HSE06 predicts that ordered Na0.5Li0.5LuN4O12 (P1, no. 1) has a calculated band gap of 5.19 eV. HSE06 predicts that Al2O3 (P2/m, no. 10) has a calculated band gap of 6.23 eV. In experiments on Al2O3 (α, corundum, R-3c), the band gap is 8.75 eV.